Computed values

KSnAs (potassium tin arsenide) (space group P6₃mc) was studied in r2SCAN+rVV10, where its 1/ε∞ − 1/ε_0 entering the cooling rate equals 0.0258.
Within GGA-PBEsol, PdAs (palladium arsenide) (space group P6₃/mmc) is found to have an enthalpy of formation of -0.32 eV/atom.
La₃SbN (space group Pm-3m) was studied in PBEsol with the coupling to phonons, where its γ equals 21.06 mJ/(mol K²).
Within r2SCAN+rVV10, Sn₃Ir₂Te₃ (tin iridium telluride) (space group R-3) (gap: own, wavelength: 589, thickness: 500) is found to have a theoretical offset of the absorption edge above Eg of 0.26 eV, a theoretical Kane energy EP of the lowest direct interband transition of 2.94 eV, a refractive index at 589 nm of 4.94 and a birefringence at 589 nm of 0.099.
L11 PtCu was studied in linear response in r2SCAN, where its electron-phonon mass enhancement parameter λ equals 0.16.
Li₂WO₃(TeO₃) (space group R3) was studied in DD-r2SCANH with spin-orbit coupling, where its DD-r²SCANH direct–fundamental gap difference Eg,dir − Eg equals 0.13 eV.
Ba₂BiSnO₆ (barium bismuth tin oxide) (space group Fm-3m) was studied in r²SCAN, where its enthalpy of formation equals -2.20 eV/atom.
ZnBe₄S₅ (zinc beryllium sulfide) (space group Imm2) was studied in a learned potential, harmonic, on a structure that the potential relaxed and DFT didn't, where its MLIP-predicted lowest ω_opt(Γ) (< 0 if imaginary) equals 105 cm⁻¹, its highest Γ-point phonon frequency without LO-TO splitting (machine-learning potential) equals 629 cm⁻¹, its lowest phonon frequency at cell-doubling wavevectors from a machine-learning potential (negative if imaginary) equals 63 cm⁻¹, its wavenumber of the largest imaginary mode from a machine-learned force field (written as negative, 0 if absent) equals 0 cm⁻¹, its upper limit of the phonon spectrum predicted by an ML potential equals 674 cm⁻¹ and its average phonon frequency from a machine-learning interatomic potential equals 372 cm⁻¹.